Computed values

Within r2SCAN+rVV10, layered hexagonal (held flat) AlN with Zn on 8.33% of the cation sites and Zr on 8.33% of the cation sites (clamped to the wurtzite phase's (0001) plane at +1% biaxial strain, one quasi-random Al40Zn4Zr4N48 cell) is found to have an effective coordination of Al atoms of 3.6, an average bond length of Al of 1.856 Å, an effective coordination of Zn atoms of 3.7, an average bond length of Zn of 1.971 Å, an effective coordination of Zr atoms of 4.3 and an average bond length of Zr of 2.035 Å.

the antipolar Pbca phase of ZrO2 with Al substituted on 12.5% of the cation sites and 3.12% of the O sites vacant for charge compensation (in-plane lattice fixed to the polar phase's (001) plane at -2% biaxial strain, most stable orientation of this phase, one Zr28Al4O62 special quasirandom structure) was studied in r2SCAN+rVV10, where its effective coordination of Al atoms equals 5.0, its average bond length of Al equals 1.896 Å, its effective coordination of Zr atoms equals 6.6, its average bond length of Zr equals 2.138 Å, its effective coordination of O atoms equals 3.2 and its average bond length of O equals 2.098 Å.